[DFT-r2SCAN] CaY2Ru (space group P4/mmm), (110) surface, 9.6 Å film: specific surface energy = 0.98 J m-2
[DFT-r2SCAN] Ba2 Ga6 Pd1 Pt1 (space group R-3m, rhombohedral), (11-20) surface, 6.5 Å film: specific surface energy = 0.83 J m-2
[DFT-r2SCAN] monoclinic CsSnCl3 (space group P21/c), (001) surface, 23.0 Å film (remark: doubtful: it includes the strain energy of another functional's geometry): specific surface energy = 0.07 J m-2
[PET-OMAD-S (machine-learned potential)] N2 Sc4 Se3 (space group C2/m, monoclinic), (010) surface, 5.5 Å film: specific surface energy = 1.23 J m-2